Simulation summary

YNp3H8 in Pm-3m, no. 221 was studied in r²SCAN+SOC, where its net spin moment equals 0.9 μ_B/atom. a (001)-oriented Ta3Nb8 surface in C2/m, no. 12 (12.4 Å film) was studied in HSE06 hybrid DFT, where its average DOS within approximately ±0.2 eV of the Fermi level equals 1.014 states/eV per atom.